DFT results

With r2SCAN, we obtain for monoclinic Cd2Cs2SnTe4 (C2/m) a mean distance d_avg of the 14 nearest atoms from the Cs site of 4.239 Å.